Simulation summary

At the DFT-PBEsol level, a neutral hydrogen interstitial in Hf2ZrPd9 (space group P4/mmm) (24-atom host supercell, chemical potentials taken from the elemental phases) shows a formation energy E_f of 0.56 eV. According to rSCAN, bismuth on the germanium site in a sheet of Ge2AlTaO6 (1 out of 6) (remark: doubtful) has an electron affinity χ of 3.00 eV.